{"compound": "La4Nd2O9", "space_group": "P-3m1", "system": "(0001) surface plane, against: Si", "method": "band alignment (HSE06, as a correction to r2SCAN)", "remark": "about 0.4 eV less on a face of like energy; 4f levels left out", "HSE06 valence band offset Ev(Si) − Ev(material) [eV]": 0.91, "lowest barrier to carrier injection from silicon with the HSE06 hybrid functional [eV]": 0.91}